Y2FrF7 (#65), Va_Y⁰, 30-atom cell | HSE06 | average outward movement of the atoms coordinating the defect site: 0.020 angstrom | displacement d_max of the most displaced host atom: 0.606 angstrom
Au3SrGe (#12), Va_Sr⁰, 30-atom cell | r2SCAN | average outward movement of the atoms coordinating the defect site: -0.008 angstrom | displacement d_max of the most displaced host atom: 0.162 angstrom
Sn2Ti2TaSe10 (#156), Va_Sn⁰ (site 1 of 2), 45-atom cell | r2SCAN+D3(BJ) | average outward movement of the atoms coordinating the defect site: -0.079 angstrom | displacement d_max of the most displaced host atom: 0.156 angstrom
Pb6SSe2Te3 (#1), Va_Pb⁰ (next to 4 Se and 2 Te), 24-atom cell | PBEsol | average outward movement of the atoms coordinating the defect site: -0.004 angstrom | displacement d_max of the most displaced host atom: 0.279 angstrom
Au2Sc3Mg (#123), Va_Sc⁰ (13-fold site), 54-atom cell | PBEsol | average outward movement of the atoms coordinating the defect site: -0.033 angstrom | displacement d_max of the most displaced host atom: 0.666 angstrom
SnSiGe2 (#156), Va_Ge⁰ (next to 3 Ge and 1 Sn), 32-atom cell | PBEsol | average outward movement of the atoms coordinating the defect site: -0.286 angstrom | displacement d_max of the most displaced host atom: 0.718 angstrom
SnGe (#2), Va_Ge⁰ (site 3 of 3), 24-atom cell | r2SCAN | average outward movement of the atoms coordinating the defect site: -0.185 angstrom | displacement d_max of the most displaced host atom: 0.451 angstrom
Sc2Rh5ZnB2 (P4/mbm), neutral B-on-Zn antisite, 40-atom cell | r2SCAN | average outward movement of the atoms coordinating the defect site: -0.119 angstrom | displacement d_max of the most displaced host atom: 0.125 angstrom
Ta2Mo3 (R-3m), neutral Ta-on-Mo antisite (next to 4 Mo and 4 Ta), 35-atom cell | r2SCAN | average outward movement of the atoms coordinating the defect site: 0.025 angstrom | displacement d_max of the most displaced host atom: 0.029 angstrom
In3AuCo (#156), Va_Co⁰, 30-atom cell | r2SCAN | average outward movement of the atoms coordinating the defect site: 0.004 angstrom | displacement d_max of the most displaced host atom: 0.086 angstrom
AlPtTcTi (#216), Ti_Al⁰, 32-atom cell | r2SCAN | average outward movement of the atoms coordinating the defect site: -0.009 angstrom | displacement d_max of the most displaced host atom: 0.037 angstrom
Y2PtAl6Ge4 (R-3m), neutral Pt-on-Ge antisite (7-fold site), 52-atom cell | r2SCAN | average outward movement of the atoms coordinating the defect site: -0.092 angstrom | displacement d_max of the most displaced host atom: 0.119 angstrom
CeCo3B2 (P6/mmm), neutral Co-on-B antisite, 36-atom cell | PBEsol | average outward movement of the atoms coordinating the defect site: 0.211 angstrom | displacement d_max of the most displaced host atom: 0.285 angstrom
RuBa2H6 (#225), Va_Ba⁰, 36-atom cell | r2SCAN | average outward movement of the atoms coordinating the defect site: 0.120 angstrom | displacement d_max of the most displaced host atom: 0.147 angstrom
Ru2LaGeN (#63), Va_La⁰, 30-atom cell | r2SCAN | average outward movement of the atoms coordinating the defect site: 0.093 angstrom | displacement d_max of the most displaced host atom: 0.187 angstrom
Rh4TiMg3 (#123), Va_Rh⁰, 32-atom cell | r2SCAN | average outward movement of the atoms coordinating the defect site: -0.006 angstrom | displacement d_max of the most displaced host atom: 0.083 angstrom
SnGe7Se8 (#6), Va_Se⁰ (site 5 of 8), 32-atom cell | rVV10 | average outward movement of the atoms coordinating the defect site: -0.353 angstrom | displacement d_max of the most displaced host atom: 0.381 angstrom
ZrTaS4 (#10), Va_Zr⁰, 24-atom cell | r2SCAN+D3(BJ) | average outward movement of the atoms coordinating the defect site: -0.010 angstrom | displacement d_max of the most displaced host atom: 0.145 angstrom
InGa2AsSb2 (P3m1), neutral As-on-Ga antisite (next to 4 Sb), 24-atom cell | r2SCAN | average outward movement of the atoms coordinating the defect site: 0.110 angstrom | displacement d_max of the most displaced host atom: 0.155 angstrom
InAlN2 (Pmn21), neutral In vacancy (site 2 of 2), 32-atom cell | r2SCAN | average outward movement of the atoms coordinating the defect site: 0.140 angstrom | displacement d_max of the most displaced host atom: 0.153 angstrom
ZrTl4Te4 (#12), Va_Tl⁰ (5-fold site), 27-atom cell | r2SCAN | average outward movement of the atoms coordinating the defect site: -0.034 angstrom | displacement d_max of the most displaced host atom: 0.166 angstrom
ZrNiCu4 (F-43m), neutral Zr vacancy, 24-atom cell | r2SCAN | average outward movement of the atoms coordinating the defect site: 0.017 angstrom | displacement d_max of the most displaced host atom: 0.177 angstrom
AlGa4Zn3Ca2 (#115), Va_Zn⁰ (5-fold site), 40-atom cell | r2SCAN | average outward movement of the atoms coordinating the defect site: -0.096 angstrom | displacement d_max of the most displaced host atom: 0.118 angstrom
ZnHg2CdTe4 (#115), Va_Te⁰ (next to 2 Cd and 2 Hg), 32-atom cell | r2SCAN | average outward movement of the atoms coordinating the defect site: -0.204 angstrom | displacement d_max of the most displaced host atom: 0.924 angstrom
ZnCd4SeTe4 (#8), Va_Te⁰ (site 2 of 4), 30-atom cell | r2SCAN | average outward movement of the atoms coordinating the defect site: -0.400 angstrom | displacement d_max of the most displaced host atom: 0.825 angstrom
Ga7P3As3Sb (#8), Va_P⁰ (site 2 of 3), 42-atom cell | r2SCAN | average outward movement of the atoms coordinating the defect site: -0.176 angstrom | displacement d_max of the most displaced host atom: 0.739 angstrom
Bi4ZnMgCa2 (#119), Zn_Bi⁰ (4-fold site), 32-atom cell | r2SCAN | average outward movement of the atoms coordinating the defect site: -0.213 angstrom | displacement d_max of the most displaced host atom: 0.348 angstrom
Sn3Ge2Se10 (#164), Va_Se⁰ (site 1 of 5), 45-atom cell | rVV10 | average outward movement of the atoms coordinating the defect site: 0.148 angstrom | displacement d_max of the most displaced host atom: 0.149 angstrom
PtNi2Sn4 (R-3m), neutral Pt-on-Sn antisite (10-fold site), 28-atom cell | r2SCAN | average outward movement of the atoms coordinating the defect site: -0.062 angstrom | displacement d_max of the most displaced host atom: 0.179 angstrom
Ge7Si4C (#8), Si_Ge⁰ (site 5 of 7), 36-atom cell | r2SCAN | average outward movement of the atoms coordinating the defect site: -0.033 angstrom | displacement d_max of the most displaced host atom: 0.034 angstrom
Cs3CdH5 (I4/mcm), neutral H vacancy (6-fold site), 36-atom cell | HSE06 | average outward movement of the atoms coordinating the defect site: 0.091 angstrom | displacement d_max of the most displaced host atom: 0.104 angstrom
NiCo3Fe4 (#47), Va_Co⁰ (14-fold site), 32-atom cell | r2SCAN (remark: doubtful: the result may have an error that comes from the set-up or the analysis) | average outward movement of the atoms coordinating the defect site: -0.032 angstrom